First-principles data

Al2RuSc5 (space group Pbam, no. 55) by r2SCAN -> plasma energy ħω_p 2.33 eV, r.m.s. Fermi speed 2.49 ×10⁵ m/s, figure of merit ρ0λ 24.2 ×10⁻¹⁶ Ω m², minimum plasma frequency 1.96 eV, ωp,max 2.54 eV, resistivity × MFP along the best axis 19.9 ×10⁻¹⁶ Ω m²
SrPdAu4In (space group I-4m2) by r2SCAN -> plasma energy ħω_p 4.21 eV, r.m.s. Fermi speed 5.59 ×10⁵ m/s, figure of merit ρ0λ 17.4 ×10⁻¹⁶ Ω m², minimum plasma frequency 3.65 eV, ωp,max 4.46 eV, resistivity × MFP along the best axis 16.1 ×10⁻¹⁶ Ω m²
Nb3W13 (space group Amm2) by r2SCAN -> plasma energy ħω_p 6.33 eV, r.m.s. Fermi speed 8.26 ×10⁵ m/s, figure of merit ρ0λ 11.5 ×10⁻¹⁶ Ω m², minimum plasma frequency 6.30 eV, ωp,max 6.34 eV, resistivity × MFP along the best axis 11.4 ×10⁻¹⁶ Ω m²
ZrRh4Zn2Ge (space group P4/mmm) by r2SCAN -> plasma energy ħω_p 3.22 eV, r.m.s. Fermi speed 5.38 ×10⁵ m/s, figure of merit ρ0λ 27.6 ×10⁻¹⁶ Ω m², minimum plasma frequency 2.89 eV, ωp,max 3.78 eV, resistivity × MFP along the best axis 17.5 ×10⁻¹⁶ Ω m²